Calculated properties

According to r²SCAN+rVV10, Fe₃CoPtNi₇ (Pmmm) has a volume of 11.2 Å³/atom.